Computed values

orthorhombic Ag2ZnGeS2Se2 (Fmm2, no. 42) by GGA-PBEsol => shear modulus (Hill average) 19.31 GPa, Young's modulus (Hill average) 52.64 GPa, Poisson's ratio (Hill average) 0.363, longitudinal speed of sound in a polycrystal 4.112 km/s, transverse speed of sound in a polycrystal 1.906 km/s, elastic Debye temperature 226.4 K
tetragonal Sr3In2O6 (I4/mmm, no. 139), -0.75% biaxial strain in the (001) plane by HLE16 => theoretical band gap 2.28 eV
rhombohedral Au2PSe (R-3m, no. 166) by PET-MAD-S 1.6 (machine-learned potential) => lowest optical phonon at the zone centre (negative if imaginary) -115.5 cm⁻¹
RuCoPt2Al6 (P3m1) by GGA-PBEsol => bulk modulus 159 GPa